DFT results

With one-shot HSE06 on r2SCAN+rVV10 orbitals and geometries, we obtain for a free-standing (1̄01) slab of monoclinic (P21/c) HfO₂ with 12 cation layers (uncovered surfaces) (remark: not checked against measurements; the k-mesh can miss a band edge) an E_vac − E_VBM averaged over both surfaces of 7.64 eV, an Eea averaged over the two sides of 1.93 eV and a theoretical Eg (counting any surface states) of 5.71 eV.